Calculated properties

When Sr$_{8}$PdGa$_{2}$ (C2/m, No. 12) is calculated with r²SCAN+rVV10, the calculated VBM–CBM gap is 0.0 eV.

When Na$_{2}$AmCl$_{6}$ (P4$_{2}$/mnm, No. 136) is calculated with HSE06, the calculated VBM–CBM gap is 1.9 eV.

When SbBrO2F6 (P2/c) is calculated with HSE06, the calculated VBM–CBM gap is 3.8 eV.

We ran r2SCAN on Sc$_{8}$Si$_{3}$AsTe$_{4}$ (R$\bar{3}$m, No. 166) and found that its calculated VBM–CBM gap is 0.0 eV.